Compound; Space group; Case; Theory; Remark; Result
reaction Rh(acac)(CO)2* → Rh(CO)2* + acac* on Rh(211) precovered with 7.9 NH per nm²; -; 1.78 nm² cell, acac: acetylacetonate; rev-vdW-DF2; "this method missed its lab check on clean surfaces' barriers; DFT didn't follow the whole path"; "forward barrier Ea,fwd, referenced to the adsorbed reactant 1.26 eV; transition-state level on the energy profile, with the gas-phase reactant as zero -0.58 eV"
interstitial Ta atom in fluorinated silicate glass (SiOF) containing 7% F; -; defect charge +2, energetically preferred site of each cell, arithmetic mean over cells; r²SCAN; the glass is a bond-switching model; "Bader partial charge of tantalum 2.25 e; total spin magnetic moment 1 μ_B"
YF3(010) carrying one additional YF3 formula unit; -; reaction YCl3* → YCl3(g) at the added Y atom (originally bonded to 6 F), A = 1.66 nm² per surface cell; r²SCAN+rVV10; "not checked against measurements; a state may be metastable"; energy change on desorption of the etch product 2.99 eV
adsorbate-free Si(111) (2×2) surface with adatoms and rest atoms; -; "Ga atom (in C2H6Ga; bonded to 2 C, and to Si of the surface) of reacted GaMe3 (split into C2H6Ga (on Si) and CH3 (on Si)), adsorbed at an areal density of 0.65/nm²"; r²SCAN+rVV10; "the real surface's full reconstruction is left out; other products may be lower"; "Ga–C bond length 1.96 Å; gallium–silicon bond distance to the surface 2.41 Å; vertical distance above the highest heavy atom of the adsorbate-free surface 1.3 Å"
single F atom adsorbed on monolayer MoTe2; -; -; r²SCAN+rVV10; not checked against measurements; Ead, free-atom reference (negative for exothermic adsorption) -2.233 eV
a-GaZnO (Ga:Zn = 1:5); -; Zn atom (bonded to 4 O at 1.91 to 2.10 Å), defect-free, melt-quenched sample 6; HSE06 on r²SCAN geometries; "such values missed their lab check; a learned potential made the glass"; ⁶⁷Zn quadrupole coupling C_Q (eQV_zz/h) 19.4 MHz
reaction Cu(CH3CH(CH2)CH3)* → Cu(CH3C(CH2)CH3)* + H* on Al/Cu-terminated η2-CuAl(001) (axes b < c < a); -; -; RPBE//rev-vdW-DF2; the barrier may be too low, as DFT didn't follow the whole path; forward barrier Ea,fwd, referenced to the adsorbed reactant 0.82 eV
interstitial H near the interface of amorphous SiO2 on monolayer MoS2; -; 0.4 Å into the monolayer MoS2 from interface 1, bonded to 1 O at charge +1, bonded to 1 S at charge -1; HISS; "one site in one model; the same calculation in HSE06 missed its lab check"; trap energy above the valence band of 1L MoS2, 0/-1 transition 1.96 eV
dissociation of adsorbed SiHBr3 into adsorbed SiHBr2 and Br on Si/Ti-terminated C54 TiSi2(131) (a < b < c setting); -; -; r²SCAN+rVV10//rev-vdW-DF2; not checked against measurements; ΔrE for separately adsorbed species -2.33 eV
amorphous indium gallium zinc oxide with an atomic ratio of In:Ga:Zn = 1:1:2; -; "Zn atom (neighbours O at 1.85, 1.97 and 2.10 Å; H at 1.67 Å; nearest metal In at 3.03 Å; 1.67 Å from the defect) at an O vacancy holding one H (charge +1; as H on metal; the missing O was bonded to 2 In and 2 Zn; nearest metals Zn at 1.7 Å, In at 2.2 Å, In at 2.5 Å, Zn at 2.7 Å and Ga at 3.2 Å)"; LAK ΔSCF on r²SCAN geometries; "not checked against measurements; a learned potential made the glass; without the cell's charged background, about 0.2 eV higher per unit of positive charge"; Zn 2p core-level shift (CLS) from the mean Zn binding energy in the pristine film 0.41 eV
hydroxylated α-Al2O3(0001) (15.3 bridging OH/nm²); -; "band of the rock of CH3 bonded to N (mixed with the bend of OH bonded to two Al; antisymmetric N-C stretch of CH3 bonded to N; the 2nd highest in wavenumber of 3 such; 2 modes per cell) at the reacting site after the step O-H* + SiMe2(NMe2)2 → O-SiMe2(NMe2)* + HNMe2, A_cell = 1.4 nm²"; PBEsol; "not checked against measurements; the product may have lower forms"; infrared intensity per cell for polarization perpendicular to the surface 1.9 km/mol
the gas-phase protolysis WOCl4 + CH3SH → WO(CH3S)Cl3 + HCl; -; -; transition-state theory with Eckart tunneling on PBE0-D3(BJ)//ωB97X-D3(BJ); the same calculation in ωB97M-V missed its lab check on rates; "base-10 logarithm of the limiting high-pressure rate constant k∞ in cm³ molecule⁻¹ s⁻¹ at 100 °C -15.5; base-10 logarithm of the limiting high-pressure rate constant k∞ in cm³ molecule⁻¹ s⁻¹ at 200 °C -15.2; base-10 logarithm of the limiting high-pressure rate constant k∞ in cm³ molecule⁻¹ s⁻¹ at 300 °C -15.0; base-10 logarithm of the limiting high-pressure rate constant k∞ in cm³ molecule⁻¹ s⁻¹ at 400 °C -14.9"
amorphous In-Ga oxide (In:Ga = 1:1); -; "O atom (bonded to 1 In and 2 Ga; 3.97 Å from the defect) at interstitial H (charge -1; as H on metal; nearest metals In at 1.8 Å, In at 2.2 Å, In at 2.5 Å, Ga at 3.0 Å and Ga at 3.2 Å)"; r²SCAN; "not checked against measurements; a learned potential made the glass; usually not the lowest form at this charge; without the cell's charged background, about 0.2 eV higher per unit of positive charge; with the core hole its sign may differ"; "O 1s binding energy shift without final-state effects, relative to the O average in the defect-free film -0.40 eV; O 1s binding energy shift in the initial-state approximation, relative to the same atom without the defect -0.07 eV"
a-InZnO (In:Zn = 1:3); -; O atom (neighbours Zn at 1.98 Å (which has 4 O), Zn at 2.04 Å (4 O), In at 2.20 Å (6 O), In at 2.24 Å (5 O)), undefected host, quenched structure no. 6, broadening width 1 eV, energies corrected to reproduce the experimental peak in ZnO; LAK with a full core hole on r²SCAN geometries; "such values missed their lab check; a learned potential made the glass"; "photon energy at which the O K-edge absorption cross section first reaches 0.25 Mb 531.64 eV; O K-edge XAS centroid (528–548 eV) 538.23 eV; E_peak (O K-edge XAS, peak 1 of 3) 533.3 eV; O K-edge photoabsorption peak location (no. 2 of 3) 540.4 eV; O K-edge XANES peak position (peak 3 of 3) 542.9 eV"
fluorinated wurtzite ZnO(10-10), with 11.9 F per nm²; -; "C atom (in CH3; bonded to 3 H, and to Zn of the surface) of reacted GaMe3 (split into C2H6Ga (on F and O) and CH3 (on Zn)), coverage 0.75 per nm²"; r²SCAN+rVV10; "the surface is metastable, as it has a lower form; other products may be lower"; "C–H bond length 1.09 Å; carbon–zinc bond distance to the surface 1.90 Å; vertical distance above the highest heavy atom of the adsorbate-free surface 1.2 Å"
rutile (TiO2); -; aluminum atom occupying a titanium lattice site next to a magnesium atom occupying a titanium lattice site (AlTi–MgTi), charge -3, atom: O with 1 Ti at 1.79 Å, 1 Al at 1.87 Å and 1 Mg at 2.03 Å, 1.9 Å from the defect; r²SCAN ΔSCF; such values missed their lab check; "O 1s core-level shift relative to the perfect crystal -0.20 eV; initial-state O 1s binding-energy shift with respect to the pristine crystal -0.63 eV; core-hole screening component of the oxygen 1s XPS chemical shift vs. the defect-free crystal 0.43 eV"
clean TiC(100) surface with an adsorbed Pt_6 cluster; -; most stable flat-lying geometry; r²SCAN+rVV10; -; "shortest Pt-Pt bond length in the cluster 2.68 Å; nearest-neighbor distance to a surface C atom 1.95 Å; Q_Bader of the cluster -1.83 e; Σm_Hirshfeld over the cluster atoms (spin only) 0.8 μ_B; cluster adhesion energy referenced to the unrelaxed gas-phase cluster in its supported shape (positive means bound) 16.78 eV"
4H-SiC; -; silicon monovacancy next to fluorine in an interstitial position (V_Si–F_i), 4H host, defect with charge -3 and Cs point-group symmetry; HSE06 at r²SCAN's lattice; -; fluorine–carbon bond distance in the defect center 1.393 Å
hydroxylated hexagonal La2O3(0001), with 10.0 OH per nm²; -; "Cl atom (in CH3AlCl; bonded to Al, and to La of the surface; accepting 2 H bonds from O) of the adsorbed product of the step O-H* + AlMe2Cl → O-AlMeCl* + CH4, coverage 0.83 per nm²"; r²SCAN+rVV10; "one of several forms of this termination; the surface is metastable, as it has a lower form; the product may have lower forms"; "Cl–Al bond length 2.21 Å; chlorine–lanthanum bond distance to the surface 3.47 Å; shortest d(H···A) of the accepted O–H···A hydrogen bonds 2.32 Å; vertical distance above the highest heavy atom of the adsorbate-free surface 1.7 Å"
polar Pca2₁ phase of ZrO2 with 6.25 cat.% Ca and 6.25 cat.% Mo; -; unstressed, disorder represented by a single Zr28Ca2Mo2O64 quasirandom cell; HSE06; not checked against measurements; direction-averaged optical permittivity 4.71
a-GaZnO (Ga:Zn = 2:1); -; "Ga atom (neighbours O at 1.81, 1.82 and 1.86 Å; H at 1.67 Å; nearest metal Ga at 3.12 Å; 1.67 Å from the defect) at an O vacancy holding two H (charge 0; as two H on metals; the missing O was bonded to 3 Ga; nearest metals Ga at 1.8 Å, Ga at 2.1 Å, Ga at 2.2 Å, Zn at 3.4 Å and Ga at 3.5 Å)"; HSE06 on r²SCAN geometries; "such values missed their lab check; a learned potential made the glass"; "⁷¹Ga NMR quadrupolar coupling parameter C_Q 21.6 MHz; quadrupolar asymmetry parameter ηQ 0.34"
a-GaZnO (Ga:Zn = 1:1); -; "Ga atom (bonded to 4 O; 3.53 Å from the defect) (the lower in coupling of 2 such) at an O vacancy with one H 2.4 Å away (charge -1; as H on metal; the missing O was bonded to 1 Ga and 2 Zn; the metals nearest to the vacant site are Ga at 1.4 Å, Zn at 1.6 Å, Zn at 1.7 Å, Ga at 3.3 Å and Ga at 3.4 Å)"; HSE06 on r²SCAN geometries; "such values missed their lab check; a learned potential made the glass; metals trap two of the electrons"; ⁷¹Ga NMR quadrupolar coupling parameter C_Q -14.2 MHz
cleavage of oxygen from surface-bound MoO2Br, with MoOBr and O both staying adsorbed, on Mo5Si3(110) terminated by silicon; -; -; harmonic transition-state theory on RPBE//rev-vdW-DF2; "the barrier may be far too high, as the top wasn't joined to the reactant; no saddle, as the path falls straight to the products"; "200 °C forward rate constant, log10(k/s⁻¹) 11.9; 300 °C forward rate constant, log10(k/s⁻¹) 12.2; 400 °C forward rate constant, log10(k/s⁻¹) 12.4; log10 of the reverse rate coefficient in s⁻¹ per surface site at 300 °C, for unit coverages of the reacting species 9.0"
the reaction RuH* → Ru* + H* on Al/Ru-terminated RuAl(110); -; -; harmonic transition-state theory on optB88-vdW//rev-vdW-DF2; the same calculation in rev-vdW-DF2 missed its lab check on barriers; "200 °C forward rate constant, log10(k/s⁻¹) 13.0; 300 °C forward rate constant, log10(k/s⁻¹) 13.0; 400 °C forward rate constant, log10(k/s⁻¹) 13.0; log10 of the reverse rate coefficient in s⁻¹ per surface site at 300 °C, for unit coverages of the reacting species 10.3"
a-InGaZnO4 surface at a coverage of 6.9 OH/nm²; -; "band of the O-H stretch of hydrogen-bonded OH bonded to Ga and In (the lower in wavenumber of 2 such; one mode per cell) at the reacting site before the step O-H* + O-WF5* → (O)2WF4* + HF (earlier: WF6 binds at O-H and loses F as HF), A_cell = 1.2 nm²"; PBEsol; "such values missed their lab check in r2SCAN+rVV10; one small patch, and a learned potential made the glass"; ω_harm 2998 cm-1
wurtzite AlN; P63mc; Sc on Al's site next to Ti on Al's site, in its lowest form at each charge; DD-r²SCAN; not checked against measurements; "lowest principal value of the force dipole tensor at defect charge q = +1, Fermi level at the top of the valence band (positive when it dilates the crystal) 12.7 eV; middle eigenvalue of the elastic dipole tensor, charge state +1, EF at the valence band maximum (positive for lattice expansion) 13.1 eV; highest principal component of the elastic dipole tensor, P_max (charge state +1, Fermi level at the valence band maximum, positive for expansion of the host) 14.2 eV"
the reaction Ni(tmeda)Cl2* → NiCl2* + tmeda* on Ni/Si-terminated NiSi(111) precovered with 5.2 Cl per nm²; -; 1.54 nm² cell, tmeda: tetramethylethylenediamine; harmonic transition-state theory on r²SCAN+rVV10//rev-vdW-DF2; "the same calculation in rev-vdW-DF2 missed its lab check on clean surfaces' barriers; the layer rearranges into a higher form than its reference, and a lower one may exist; the search may have missed a lower arrangement of the layer; the path may rise further; any barrier to entering the layer is left out; only an estimate, as no saddle converged; may be too fast, as any rise to the separated fragments isn't counted; may be bound too weakly, as this method favours another spin"; log10(reaction probability per collision from the gas) at 300 °C, site blocking by the layer ignored 0.0
RhSi; Pnma; He_i migration, helium substitutes for and ejects a lattice silicon atom during migration, bottleneck saddle for 3D percolation, 4 Rh and 3 Si around He, host Si pushed off the lattice sites; r²SCAN; -; "lower vibrational energy ħω of He perpendicular to the migration path (host atoms fixed) 59 meV; vibrational quantum of He for the higher of two modes orthogonal to the reaction coordinate (rigid host) 89 meV"
amorphous indium gallium zinc oxide with an atomic ratio of In:Ga:Zn = 1:3:6; -; "Ga atom (bonded to 4 O; 2.90 Å from the defect) at an O vacancy holding two H (charge +2; as one H on metal and a hydroxyl; the missing O was bonded to 1 Ga and 3 Zn; nearest metals Ga at 1.6 Å, Zn at 2.1 Å, Zn at 2.1 Å, Zn at 2.6 Å and In at 3.4 Å)"; r²SCAN; "not checked against measurements; a learned potential made the glass; without the cell's charged background, about 0.2 eV higher per unit of positive charge; with the core hole its sign may differ"; "Ga 1s binding energy shift without final-state effects, relative to the Ga average in the defect-free film 0.05 eV; Ga 1s binding energy shift in the initial-state approximation, relative to the same atom without the defect 0.04 eV"
GaAs; -; arsenic interstitial (As_i), N↑ − N↓ equivalent to 0 μB at q = +1 and 1 μB at q = 0, higher-lying local minimum at q = 0; r²SCAN; -; "ΔQ (+1/0) 13.52 amu^½ Å; maximum atomic displacement between charge states +1 and 0 0.76 Å"
one Y adatom on free-standing monolayer 1H-MoS2 with one Mo replaced by Nb; -; -; rev-vdW-DF2 on r²SCAN+rVV10 geometries; "not checked against measurements; assumes that the spin changes freely"; activation energy for penetration of the sheet from the site where it lands 5.62 eV
titanium grain-boundary diffusion along the CSL Σ5 (310)[001] symmetric tilt boundary in face-centred cubic aluminum; -; -; r²SCAN; this method missed its lab check; energy of the segregated solute minus that at its most stable site in bulk Al -0.12 eV